MACE-MPA-0 (machine-learned potential) predicts that a neutral Y vacancy in YBiO2F2 (space group P-4m2) (24-atom cell, from the pure elements) (remark: doubtful) has a formation energy of 9.94 eV.

DFT (r2SCAN) gives neutral O in an interstitial position (Oᵢ) in Pd₃Pt₃GeSi₂ (space group P3) (27-atom cell, chemical potentials of the pure elements) a formation energy of 0.20 eV.

DFT (PBEsol) gives a neutral Hf vacancy defect (VHf) in rutile hafnium oxide (24-atom host supercell, Hf-rich regime) (remark: doubtful: two programs disagree under PBEsol) a formation energy of 17.68 eV.

SCAN+rVV10 gives a neutral Na vacancy defect (VNa) in post-perovskite sodium zinc fluoride (30-atom cell, chemical potentials of the pure elements) (remark: doubtful: it includes the strain energy of another functional's geometry) a formation energy of 6.19 eV.

DFT (r2SCAN) predicts that a neutral O vacancy defect (VO) in In₂Ba₃O₄S₂ (space group I4/mmm) (33-atom cell, chemical potentials of the pure elements) has a formation energy of 3.34 eV.

hybrid DFT (HSE06) predicts that a neutral La-on-Rh antisite (LaRh) in RhLaPF (space group P4/nmm) (32-atom cell, chemical potentials of the pure elements) (remark: doubtful: it includes the strain energy of another functional's geometry) has a formation energy of 3.36 eV.

DFT (PBEsol) gives a neutral In self-interstitial (Inᵢ) in ordered In₀.₂₅Ga₀.₅Al₀.₂₅As (space group I-4) (40-atom cell, chemical potentials of the pure elements) a formation energy of 3.54 eV.

TM predicts that a neutral Zr vacancy defect (VZr) (14-fold site) in Zr₄O (space group R-3) (30-atom host supercell, Zr-rich regime) (remark: doubtful: it includes the strain energy of another functional's geometry) has a formation energy of 3.29 eV.